First-principles data

Compound & Symmetry & System & measured & Theory & Remark & Specific surface energy [J/m²] \\
\hline
ReLa$_{2}$O$_{5}$ & No. 87 & (321) surface plane & - & r²SCAN+rVV10 & - & 1.2 \\
delta-WC & - & (10$\bar{1}$1) surface plane & WC (P-6m2): mean surface energy = 2.8 J/m² & r2SCAN & - & 4.0 \\
Zn$_{4}$KP$_{3}$ & No. 166 & (10$\bar{1}$1) surface plane & - & r²SCAN+rVV10 & - & 0.6 \\
ErNi2Ge2 & I4/mmm & (104) surface, no spin & - & r2SCAN & - & 1.3 \\
15R-ZnS & - & (10$\bar{1}$1) surface plane & - & r²SCAN+rVV10 & - & 0.8 \\
GaAg$_{2}$TlSe$_{4}$ & No. 82 & (110) surface plane & - & r²SCAN+rVV10 & - & 0.4 \\
CoMnTe & F-43m & (331) surface & - & r2SCAN & - & 1.1 \\
Sc$_{4}$C$_{3}$ & No. 220 & (332) surface plane & - & r2SCAN & may be polar & 2.1 \\
Ca2TaMoO6 & P21/c & (110) surface & - & r²SCAN+U & - & 1.5 \\
Sc5AsTe5 & C2/m & (20-1) surface & - & r²SCAN+rVV10 & - & 0.6 \\
TaYSr$_{2}$O$_{6}$ & No. 14 & (010) surface plane & - & r2SCAN & - & 1.3 \\
Hg$_{2}$AgBS$_{4}$ & No. 31 & (110) surface plane & - & r²SCAN+rVV10 & perhaps lowered by a distortion & 0.3 \\
InPd$_{2}$Y & No. 194 & (10$\bar{1}$3) surface plane & - & r2SCAN & - & 1.2 \\
Sn$_{4}$PdCo & No. 123 & (102) surface plane & - & r2SCAN & - & 0.8 \\
Ni4Ga3Si & R3 & (01-12) surface, no spin & - & r2SCAN & - & 1.6 \\
antifluorite Mg2Ge & Fm-3m & (331) surface & - & r2SCAN & - & 0.8 \\
Ni$_{5}$Fe$_{7}$ & No. 65 & (061) surface plane & - & r2SCAN & - & 2.3 \\
Al$_{4}$V$_{2}$Sc & No. 139 & (321) surface plane & - & r2SCAN & - & 1.9 \\
In$_{2}$ZnTe$_{4}$ & No. 82 & (103) surface plane & - & r2SCAN & - & 0.4 \\
NiMoB$_{2}$ & No. 62 & (210) surface plane, spin polarisation off & - & r2SCAN & - & 2.5 \\
cubic LaAlO3 & Pm-3m & (211) surface & - & r2SCAN & - & 1.6 \\
CoCuS$_{4}$ & No. 14 & (010) surface plane & - & r2SCAN & - & 0.4 \\
Fe6RhSi & P4/mmm & (113) surface & - & r2SCAN & - & 2.3 \\
Fe$_{8}$Mn & No. 139 & (631) surface plane & - & r2SCAN & - & 2.5 \\